formula & symmetry & case & method & remark & γ$_{surf}$ [J m-2] \\
\hline
Fr$_{2}$NaAsBr$_{6}$ & #225 & (110) surface plane, thickness t = 11.7 Å & HSE06 hybrid DFT & - & 0.12 \\
FeSi-type PtAl & - & (001) surface plane, thickness t = 4.9 Å & DFT (PBEsol) & - & 1.63 \\
Pt4AgZn5 & P4/mmm & (101) surface, 8.4 Å film & PET-OMAD-S (machine-learned potential) & - & 1.74 \\
TlSbTeO$_{6}$ & #149 & (11$\bar{2}$0) surface plane, thickness t = 5.3 Å & HSE06 hybrid DFT & - & 0.65 \\
Hg$_{2}$ZnS$_{3}$ & #36 & (100) surface plane, thickness t = 12.1 Å & PBEsol+SOC & doubtful: it includes the strain energy of another functional's geometry & 0.23 \\
Pd$_{6}$CuAl$_{2}$ & #69 & (100) surface plane, thickness t = 8.0 Å & r2SCAN meta-GGA & - & 1.64 \\
Cs$_{2}$SnHgBr$_{6}$ & #148 & (11$\bar{2}$0) surface plane, thickness t = 12.0 Å & r2SCAN+rVV10 & doubtful: it includes the strain energy of another functional's geometry & 0.18 \\
Sr2Ti2Bi2OF2 & I4/mmm & (100) surface, 8.1 Å film & DFT (PBEsol) & - & 0.91 \\
Al$_{2}$SiS & #122 & (110) surface plane, thickness t = 7.8 Å & SCAN+rVV10 & doubtful: it includes the strain energy of another functional's geometry & 0.94 \\
MgZnIn & #187 & (11$\bar{2}$0) surface plane, thickness t = 9.3 Å & DFT (PBEsol) & - & 0.70 \\
Ba2AuP & Fm-3m & (110) surface, 13.8 Å film & r2SCAN+D3(BJ)-ATM+SOC & - & 0.66 \\
Ba$_{5}$Mg & #12 & (100) surface plane, thickness t = 13.6 Å & DFT (PBEsol) & - & 0.36 \\
Sc$_{4}$InGaN$_{2}$ & #187 & (11$\bar{2}$0) surface plane, thickness t = 8.0 Å & DFT-LDA & doubtful: it includes the strain energy of another functional's geometry & 1.66 \\
PdAu$_{3}$Cu$_{2}$In$_{3}$ & #189 & (10$\bar{1}$0) surface plane, thickness t = 19.8 Å & BLYP & doubtful: it includes the strain energy of another functional's geometry & 0.40 \\
Sc$_{2}$NiIn$_{2}$Sn$_{4}$ & #65 & (100) surface plane, thickness t = 4.2 Å & HSE06 hybrid DFT & doubtful: it includes the strain energy of another functional's geometry & 0.91 \\
Sr$_{3}$PbTe$_{4}$ & #123 & (110) surface plane, thickness t = 9.8 Å & HSE06 hybrid DFT & - & 0.28 \\
BaHfSe$_{3}$ & #63 & (001) surface plane, thickness t = 13.0 Å & r2SCAN+SOC & doubtful: it includes the strain energy of another functional's geometry & 0.42 \\
Pd$_{3}$Se$_{4}$ & #12 & (001) surface plane, thickness t = 11.1 Å & HSE06 hybrid DFT & doubtful: it includes the strain energy of another functional's geometry & 0.84 \\
TiPdZn$_{2}$ & #216 & (110) surface plane, thickness t = 8.6 Å & PET-MAD-S 1.6 (machine-learned potential) & - & 1.62 \\
NbCu2 & I4/mmm & (101) surface, 10.5 Å film & HSE12s & doubtful: it includes the strain energy of another functional's geometry & 1.95 \\
BiF$_{2}$Cl & #63 & (001) surface plane, thickness t = 3.6 Å & HSEsol & doubtful: it includes the strain energy of another functional's geometry & 0.27 \\
TiNbCAs & P-6m2 & (11-20) surface, 8.1 Å film & DFT (PBEsol) & - & 2.50 \\
BaAu$_{2}$Ga$_{2}$ & #139 & (100) surface plane, thickness t = 4.5 Å & r2SCAN meta-GGA & - & 0.79 \\
HfZr2 & P6/mmm & (11-20) surface, 9.9 Å film & r2SCAN meta-GGA & - & 1.94 \\
LaVOSe$_{2}$ & #12 & (010) surface plane, thickness t = 7.8 Å & HSE06 hybrid DFT & doubtful: it includes the strain energy of another functional's geometry & 0.87 \\
MgLaYAg & #99 & (110) surface plane, thickness t = 7.9 Å & MS-PBEl & doubtful: it includes the strain energy of another functional's geometry & 0.91 \\
Cu$_{2}$InSn & #59 & (100) surface plane, thickness t = 8.1 Å & SevenNet-0 (machine-learned potential) & - & 0.70 \\
Ga$_{3}$NPSb & #44 & (100) surface plane, thickness t = 5.5 Å & HSE06 hybrid DFT & doubtful: it includes the strain energy of another functional's geometry & 0.59 \\
MgLa2Zn & P4/mmm & (110) surface, 5.3 Å film & vdW-DF-cx & doubtful: it includes the strain energy of another functional's geometry & 1.15 \\
B4P2AsSb & R3m & (11-20) surface, 5.1 Å film & HISS & doubtful: it includes the strain energy of another functional's geometry & 1.65 \\
Ta$_{3}$AsP$_{2}$ & #187 & (11$\bar{2}$0) surface plane, thickness t = 9.9 Å & HSE06 hybrid DFT & doubtful: it includes the strain energy of another functional's geometry & 2.65 \\
Ti$_{3}$Ge$_{2}$ & #127 & (100) surface plane, thickness t = 13.5 Å & DFT (PBEsol) & - & 2.48 \\